When the silicon adatom on the silicon-terminated (101) face of MoSi<sub>2</sub> (C11b) (ideal cut, lowest-energy termination) is calculated with r2SCAN + transition-state theory with r2SCAN vibrations (remark: this method missed its lab check on pure metals' adatoms; this ideal face wouldn't be stable in equilibrium), the lg D<sub>defect</sub> (D in cm²/s, 300 °C, along [010]) is -5.3.
We ran PBEsol + transition-state theory with r2SCAN vibrations on a vacant Si site on the Si-terminated (001) facet of PdSi (structure type MnP) (ideal cut, lowest-energy termination) (remark: the same calculation in r2SCAN missed its lab check on pure metals' adatoms; its lowest form is 2 × Si vacancy plus Si adatom; a lower path may exist; a lower form of the defect may exist; may depend on the cell's size; may not be converged with the cell's size; this ideal face wouldn't be stable in equilibrium) and found that its log10 of the surface-defect hopping diffusivity in cm²/s at 300 °C, transverse to [010] is -12.8.
We ran PBEsol + transition-state theory with r2SCAN vibrations on the La adatom on Si-terminated ThSi2-type LaSi2(101) (top atoms shifted to the lowest form found in the cut's own cell) (remark: the same calculation in r2SCAN missed its lab check on pure metals' adatoms; its lowest form is La on Si's site plus Si adatom; a lower path may exist; this form of the face wouldn't be stable in equilibrium) and found that its log10 of the surface-defect hopping diffusivity in cm²/s at 300 °C, transverse to [010] is -11.2, its log10 of the surface mass-transport diffusivity δD (cm³/s) at 100 °C across [010], stoichiometric crystal is -43.8, its log10 of the surface mass-transport diffusivity δD (cm³/s) at 300 °C across [010], stoichiometric crystal is -31.7 and its log10 of the surface mass-transport diffusivity δD (cm³/s) at 400 °C across [010], stoichiometric crystal is -28.3.